DFT results

PBEsol predicts that substitutional Si on the Al site at the Σ3 (112)[1-10] symmetric tilt grain boundary of CsCl-type IrAl (0.88 nm² per solute atom) (remark: not checked against measurements) has a minimum segregation energy over all sites, relative to a substitutional site in bulk IrAl (negative if bound) of -0.45 eV.